Computed values

CaSi (Cmcm, orthorhombic), off-stoichiometric, +0.2 at.% Si
functional: RPBE + dilute-defect thermodynamics
remark: the same calculation in r2SCAN missed its lab check on diffusion in compounds
effective Arrhenius activation energy at 300 °C for vacancy-mechanism diffusion along [010] via V_Ca, vacancy formation included: 1.40 eV